With r2SCAN+rVV10, we obtain for non-crystalline GeSiSe (atomic ratio Ge:Si:Se = 40:28:32) (remark: a learned potential made the glass) a density of 4.256 g/cm³, an elastic modulus of 58.332 GPa, a mean number of nearest neighbours of 3.360, an avg. bond length of 2.411 Å and a formation energy relative to the pure elements of -0.037 eV/atom.